Simulation summary

* Rh11PdIn20Ga4Te4 (Amm2): r2SCAN density 8.83 g cm⁻³, E_compound − E_competing phases 69 meV/atom, cohesion energy 3.75 eV per atom, electronic DOS g(EF) 0.25 per eV per atom
* VCrLiO4 (Imma, #74): r²SCAN+U (remark: the magnetic order is undecided) magnetization M 0.00 μ_B/atom
* WAcO4Cl (P21/c, #14), start: r²SCAN: G0W0@r²SCAN minimum direct G0W0 band gap (r2SCAN starting point) 6.33 eV, offset of the smallest direct gap above the band gap in G0W0 starting from r2SCAN 0.03 eV
* Zn5Mg2O7 (I4/mmm, #139): HSE06 formation energy -1.81 eV per atom
* Al2PtLi2 (R-3m, #166): PBEsol density 6.17 g cm⁻³, E_compound − E_competing phases -13 meV/atom, electronic DOS g(EF) 0.26 per eV per atom
* RuW2N(20-21) surface (P63/mmc, #194): r2SCAN (remark: perhaps lowered by a distortion) specific surface energy 2.39 J/m2
* BaSrO4 (P21/m, #11): HSE06 calculated smallest direct gap 5.39 eV
* RhZrAs(101) surface (Pnma, #62): r2SCAN vacuum work function 3.56 eV
* Al2Ga4Ir2Co3(01-12) surface (P-3m1, #164), ISPIN = 1: PBEsol vacuum work function 4.74 eV
* Nb3Ta4Te14 (Ama2, #40): r²SCAN+rVV10 highest magnetic moment on any atom 0.68 Bohr magnetons, net magnetization 0.00 T, E(lowest non-FM order) − E(FM) -7 meV per magnetic atom
* AlK2BrCl4 (Pbcm, #57): r²SCAN+rVV10 magnetization M 0.00 μ_B/atom
* Hf2ON2 (C2/c): r2SCAN modulus of rigidity (G) 105 GPa, Young's modulus E 273 GPa
* MgCu2Cs2I3Br3 (P21/m, #11): r²SCAN+rVV10 volume 33.3 Å³/atom
* α-BiMn(11-20) surface: r²SCAN+rVV10 specific surface energy 0.92 J/m2
* Co3YB2 (P6/mmm, #191), double counting: fixed, kelvin: 600: r²SCAN+DMFT at 600 K with a fixed double counting magnetic-ion character at the poorer band edge in DMFT, set to 0 if gapless or if a wide band determines the gap 0.00 %
* CsAgZrTe2S (P21/m): r²SCAN+rVV10 volume 30.4 Å³/atom